Calculated properties

Calculations on Sn3GeS8 in P2/m with PBE+D3 yield an energy of formation of -0.36 eV per atom.
With r2SCAN+rVV10, we obtain for FeLi2P2S6 in P312, #149 a largest spin moment on one atom of 3.467 μB.
Calculations on LaBi2O4Cl in P4/mmm (+2.25% shear strain between [110] and [001]) with GGA-PBEsol yield a mean distance to the nearest neighbour of 2.397 Å, a shortest distance from La to its first shell of neighbours of 2.472 Å and a longest distance from La to its first shell of neighbours of 2.479 Å.
With GGA-PBEsol, we obtain for ordered PtGe0.5Si0.5 in Pmn21, #31 (uniaxially strained by +1.5% along [010]) a density of states within about 0.2 eV of the Fermi level of 0.236 states/eV per atom, an energy relative to the unstrained cell of 1.339 meV/atom and a uniaxial stress, positive in tension of 1.744 GPa.
With BLYP, we obtain for ZrCaP2 in R-3m, #166 a volume of 22.3 Å³ per atom.
With PET-OMat-S (machine-learned potential), we obtain for Zn5CdS3Se3 in Cm, #8 (ε_biax = +3% in the (100) plane) an energy relative to the unstrained cell of 13.78 meV/atom and a mean in-plane stress, positive in tension of 3.074 GPa.
Calculations on CsCl-type RuSi (ε_biax = +3% in the (110) plane) with PW91 (remark: doubtful) yield a density of states within about 0.2 eV of the Fermi level of 0.139 states/eV per atom.
Calculations on VNbIr2O8 in Pmmm, #47 with SevenNet-0 (machine-learned potential) yield a volume of 11.3 Å³ per atom.
With PBE+D3(BJ), we obtain for CuAg3S2 in Ibam, #72 a hole mass (harmonic mean over directions) of 1.044 m_e.
With PW91, we obtain for MgNiO2 in R-3m (-2.4% biaxial strain in the (0001) plane) a largest spin moment on one atom of 1.547 μB.
Calculations on a two-dimensional structure of MnPS3 (with the lattice vectors of MnPSe3) with LDA (VWN) yield a net moment of 0.92 μB per atom.
Calculations on FeNiHf2O6 in R3 with SevenNet-0 (machine-learned potential) yield a volume of 11.9 Å³ per atom.